First-principles data

compound; symmetry; system; functional; surface energy γ [J/m2]
Al2Cr2Te5(0001) slab; P6_3/mmc; -; r2SCAN+rVV10; 0.12
GaAl4N5; P21; (301) surface; r2SCAN+rVV10; 2.62
CuReO4; P3121; (01-11) surface; r2SCAN meta-GGA; 0.20
Zr6ON2(112) slab; Pnnm; -; r2SCAN meta-GGA; 1.88